Simulation summary

Within DFT-LDA, Ga1 In1 N3 Sc1 (#44) is found to have a m_e* of 0.16 m_e.
As1 O1 Y1 Zn1 (#166) was studied in DFT (PBEsol), where its m_e* equals 0.34 m_e.